Computed values

Q: What does HSE06 on r2SCAN geometries give for an O atom (bonded to 3 Zn; to 1 Ga and 2 Zn without the defect; 2.56 Å from the defect) at an O vacancy (charge +2; the missing O was bonded to 1 Ga and 3 Zn; nearest metals Zn at 2.5 Å, Zn at 2.7 Å, Zn at 2.8 Å, Zn at 2.9 Å and Ga at 3.0 Å) in gallium zinc oxide (amorphous, 1 Ga per 2 Zn) (remark: such values missed their lab check; a learned potential made the glass; includes a lasting rearrangement of the glass)?
A: The ¹⁷O quadrupolar coupling constant C_Q is 5.02 MHz.

Task: estimate the LAK on r2SCAN geometries result for an O atom (bonded to 1 In and 2 Ga; 3.23 Å from the defect) at an O vacancy (charge +2; the missing O was bonded to 3 In; nearest metals In at 2.4 Å, In at 2.6 Å, In at 2.8 Å, In at 2.8 Å and Ga at 2.9 Å) in amorphous In-Ga oxide (In:Ga = 3:1) (remark: such values missed their lab check; a learned potential made the glass).
Answer: ¹⁷O quadrupolar coupling constant C_Q 5.78 MHz

Task: estimate the LAK on r2SCAN geometries result for an O atom (bonded to 1 In, 1 Ga and 1 Zn; 2.95 Å from the defect) at an O vacancy (charge 0; the missing O was bonded to 1 Ga and 3 Zn; nearest metals Zn at 1.5 Å, Ga at 1.6 Å, Zn at 2.0 Å, Zn at 2.7 Å and Zn at 3.5 Å) in amorphous multicomponent oxide with In, Ga and Zn cations in a mole ratio of 1:3:6 (remark: such values missed their lab check; a learned potential made the glass).
Answer: ¹⁷O quadrupolar coupling constant C_Q 5.11 MHz

Task: estimate the r2SCAN meta-GGA result for an O atom (bonded to 3 Ga; 3.32 Å from the defect) at an O vacancy holding one H (charge +1; as H on metal; the missing O was bonded to 2 Ga and 2 Zn; nearest metals Ga at 2.2 Å, Zn at 2.4 Å, Ga at 2.4 Å, Zn at 2.6 Å and Ga at 3.5 Å) in amorphous Ga-Zn oxide (Ga:Zn = 2:1) (remark: such values missed their lab check; a learned potential made the glass).
Answer: ¹⁷O quadrupolar coupling constant C_Q 5.56 MHz and electric field gradient asymmetry parameter 0.15

Task: estimate the r2SCAN with semicore states result for an O atom (bonded to 3 In and 1 Ga at 1.92 to 2.37 Å) in amorphous multicomponent oxide with In, Ga and Zn cations in a mole ratio of 3:2:1 (quenched, defect-free, sample ID 3) (remark: such values missed their lab check; a learned potential made the glass; the sign means little, as η is near 1).
Answer: ¹⁷O quadrupolar coupling constant C_Q -1.93 MHz

Q: What does r2SCAN meta-GGA give for an O atom (bonded to 2 In and 1 Ga; 3.97 Å from the defect) at an O vacancy (charge +2; the missing O was bonded to 2 In and 1 Ga; nearest metals In at 2.1 Å, Ga at 2.2 Å, In at 2.5 Å, In at 2.9 Å and In at 3.1 Å) in amorphous In-Ga oxide (In:Ga = 1:2) (remark: such values missed their lab check; a learned potential made the glass; includes a lasting rearrangement of the glass)?
A: The ¹⁷O quadrupolar coupling constant C_Q is 3.66 MHz and the electric field gradient asymmetry parameter is 0.28.

Q: What does r2SCAN meta-GGA give for an O atom (bonded to 2 In and 1 Zn; 2.78 Å from the defect) at an O vacancy holding one H (charge -1; as H on metal; the missing O was bonded to 3 In; nearest metals In at 1.9 Å, In at 2.0 Å, In at 3.4 Å, In at 3.5 Å and Zn at 3.5 Å) in indium zinc oxide (amorphous, 5 In per 1 Zn) (remark: such values missed their lab check; a learned potential made the glass; it may ionize in a larger cell; metals trap two of the electrons, and in HSE06 such forms are almost never as stable as charge +1)?
A: The ¹⁷O quadrupolar coupling constant C_Q is 4.47 MHz and the electric field gradient asymmetry parameter is 0.31.

Task: estimate the HSE06 on r2SCAN geometries result for an O atom (bonded to 1 Ga and 3 Zn; 3.12 Å from the defect) at an O vacancy (charge +2; the missing O was bonded to 4 Zn; nearest metals Zn at 2.1 Å, Zn at 2.4 Å, Zn at 2.6 Å, Zn at 3.0 Å and Ga at 3.2 Å) in gallium zinc oxide (amorphous, 1 Ga per 5 Zn) (remark: such values missed their lab check; a learned potential made the glass; includes a lasting rearrangement of the glass).
Answer: ¹⁷O quadrupolar coupling constant C_Q -2.35 MHz

Task: estimate the HSE06 on r2SCAN geometries result for an O atom (bonded to 2 In and 1 Ga; 2.89 Å from the defect) at interstitial H (charge -1; as H on metal; nearest metals Zn at 1.6 Å, In at 1.9 Å, Zn at 2.4 Å, Zn at 2.5 Å and Ga at 2.9 Å) in amorphous multicomponent oxide with In, Ga and Zn cations in a mole ratio of 2:1:3 (remark: such values missed their lab check; a learned potential made the glass; usually not the lowest form at this charge).
Answer: ¹⁷O quadrupolar coupling constant C_Q 6.09 MHz

Task: estimate the r2SCAN with semicore states result for an O atom (bonded to 1 In and 3 Zn at 1.93 to 2.11 Å) in indium zinc oxide (amorphous, 1 In per 2 Zn) (quenched, defect-free, sample ID 4) (remark: such values missed their lab check; a learned potential made the glass).
Answer: ¹⁷O quadrupolar coupling constant C_Q 2.80 MHz

Q: What does LAK on r2SCAN geometries give for an O atom (bonded to 4 Zn at 1.90 to 2.27 Å) in amorphous multicomponent oxide with In, Ga and Zn cations in a mole ratio of 1:1:4 (quenched, defect-free, sample ID 5) (remark: such values missed their lab check; a learned potential made the glass)?
A: The ¹⁷O quadrupolar coupling constant C_Q is -1.95 MHz.

Task: estimate the r2SCAN meta-GGA result for an O atom (bonded to 3 Ga; 3.05 Å from the defect) at an O vacancy (charge 0; the missing O was bonded to 3 Ga; nearest metals Ga at 1.4 Å, Ga at 1.5 Å, Ga at 2.8 Å, Ga at 3.2 Å and Ga at 3.3 Å) in amorphous form of Ga₂O₃ (remark: such values missed their lab check; a learned potential made the glass).
Answer: ¹⁷O quadrupolar coupling constant C_Q 6.07 MHz and electric field gradient asymmetry parameter 0.70

Q: What does LAK on r2SCAN geometries give for an O atom (bonded to 1 In and 2 Ga; 2.78 Å from the defect) at an O vacancy (charge +2; the missing O was bonded to 2 Ga and 1 Zn; nearest metals Zn at 2.1 Å, Ga at 2.3 Å, Ga at 2.9 Å, Ga at 3.0 Å and Zn at 3.7 Å) in amorphous In-Ga-Zn oxide (In:Ga:Zn = 1:2:1) (remark: such values missed their lab check; a learned potential made the glass)?
A: The ¹⁷O quadrupolar coupling constant C_Q is 3.79 MHz.

Task: estimate the r2SCAN with semicore states result for an O atom (bonded to 1 In and 2 Ga at 1.86 to 2.19 Å) in indium gallium oxide (amorphous, 1 In per 1 Ga) (quenched, defect-free, sample ID 7) (remark: such values missed their lab check; a learned potential made the glass).
Answer: ¹⁷O quadrupolar coupling constant C_Q 6.36 MHz

Task: estimate the LAK on r2SCAN geometries result for an O atom (bonded to 2 In and 1 Ga; 2.68 Å from the defect) at interstitial H (charge -1; as a hydroxyl; nearest metals In at 2.4 Å, Ga at 2.5 Å, In at 2.5 Å, In at 2.6 Å and Zn at 2.7 Å) in amorphous In-Ga-Zn oxide (In:Ga:Zn = 4:1:1) (remark: such values missed their lab check; a learned potential made the glass; it may ionize in a larger cell; metals trap two of the electrons, and in HSE06 such forms are almost never as stable as charge +1; includes a lasting rearrangement of the glass).
Answer: ¹⁷O quadrupolar coupling constant C_Q 3.87 MHz

Q: What does LAK on r2SCAN geometries give for an O atom (bonded to 1 In and 2 Ga; 2.64 Å from the defect) at an O vacancy holding one H (charge +1; as H on metal; the missing O was bonded to 1 In and 2 Ga; nearest metals Ga at 1.7 Å, In at 2.1 Å, Ga at 2.3 Å, Ga at 3.2 Å and Ga at 3.4 Å) in indium gallium oxide (amorphous, 1 In per 5 Ga) (remark: such values missed their lab check; a learned potential made the glass)?
A: The ¹⁷O quadrupolar coupling constant C_Q is 5.76 MHz.

Q: What does r2SCAN meta-GGA give for an O atom (bonded to 2 Ga and 1 Zn; 2.53 Å from the defect) at interstitial H (charge +1; as a hydroxyl; nearest metals Zn at 2.3 Å, Ga at 2.3 Å, Zn at 2.4 Å, Ga at 2.6 Å and Ga at 2.6 Å) in amorphous Ga-Zn oxide (Ga:Zn = 1:1) (remark: such values missed their lab check; a learned potential made the glass)?
A: The ¹⁷O quadrupolar coupling constant C_Q is 5.94 MHz and the electric field gradient asymmetry parameter is 0.25.

Q: What does r2SCAN meta-GGA give for an O atom (bonded to 3 Ga; 3.24 Å from the defect) at interstitial H (charge +1; as a hydroxyl; nearest metals Ga at 2.4 Å, Zn at 2.5 Å, Ga at 3.1 Å, Ga at 3.2 Å and Ga at 3.3 Å) in amorphous multicomponent oxide with In, Ga and Zn cations in a mole ratio of 1:4:1 (remark: such values missed their lab check; a learned potential made the glass; includes a lasting rearrangement of the glass)?
A: The ¹⁷O quadrupolar coupling constant C_Q is 6.38 MHz and the electric field gradient asymmetry parameter is 0.30.

Q: What does HSE06 on r2SCAN geometries give for an O atom (bonded to 1 In and 2 Zn; 3.27 Å from the defect) at an O vacancy with one H 4.3 Å away (charge +1; as H on metal; the missing O was bonded to 2 In and 1 Ga; the metals nearest to the vacant site are Ga at 1.9 Å, In at 2.4 Å, In at 2.9 Å, Zn at 3.3 Å and Zn at 4.0 Å) in low-density non-crystalline InGaZnO₄ (mass density 4.75 g/cm³) (remark: such values missed their lab check; a learned potential made the glass)?
A: The ¹⁷O quadrupolar coupling constant C_Q is 5.98 MHz.

Q: What does LAK on r2SCAN geometries give for an O atom (bonded to 3 In and 1 Zn at 1.98 to 2.59 Å) in indium zinc oxide (amorphous, 2 In per 1 Zn) (quenched, defect-free, sample ID 4) (remark: such values missed their lab check; a learned potential made the glass)?
A: The ¹⁷O quadrupolar coupling constant C_Q is -2.03 MHz.

Q: What does HSE06 on r2SCAN geometries give for an O atom (bonded to 3 Ga; 2.73 Å from the defect) at an O vacancy holding one H (charge -1; as H on metal; the missing O was bonded to 2 Ga and 1 Zn; nearest metals Ga at 1.6 Å, Ga at 1.6 Å, Zn at 2.3 Å, Ga at 2.9 Å and Ga at 3.1 Å) in gallium zinc oxide (amorphous, 5 Ga per 1 Zn) (remark: such values missed their lab check; a learned potential made the glass; metals trap two of the electrons)?
A: The ¹⁷O quadrupolar coupling constant C_Q is 5.85 MHz.

Task: estimate the LAK on r2SCAN geometries result for an O atom (bonded to 4 In; 2.58 Å from the defect) at an O vacancy (charge 0; the missing O was bonded to 4 In; nearest metals In at 1.8 Å, In at 1.9 Å, In at 2.2 Å, In at 2.9 Å and In at 3.5 Å) in amorphous form of In₂O₃ (remark: such values missed their lab check; a learned potential made the glass; it may ionize in a larger cell).
Answer: ¹⁷O quadrupolar coupling constant C_Q 2.90 MHz

Task: estimate the LAK on r2SCAN geometries result for an O atom (bonded to 3 In and 1 Zn; 3.40 Å from the defect) at an O vacancy holding one H (charge +1; as H on metal; the missing O was bonded to 3 In and 1 Zn; nearest metals In at 2.2 Å, In at 2.3 Å, Zn at 2.7 Å, In at 2.7 Å and Zn at 3.6 Å) in amorphous multicomponent oxide with In, Ga and Zn cations in a mole ratio of 10:1:1 (remark: such values missed their lab check; a learned potential made the glass).
Answer: ¹⁷O quadrupolar coupling constant C_Q 2.15 MHz

Task: estimate the r2SCAN meta-GGA result for an O atom (bonded to 4 In; 2.83 Å from the defect) at interstitial H (charge +1; as a hydroxyl; nearest metals In at 2.5 Å, In at 2.7 Å, Ga at 2.7 Å, In at 2.7 Å and In at 2.9 Å) in indium gallium oxide (amorphous, 2 In per 1 Ga) (remark: such values missed their lab check; a learned potential made the glass).
Answer: ¹⁷O quadrupolar coupling constant C_Q 4.15 MHz and electric field gradient asymmetry parameter 0.51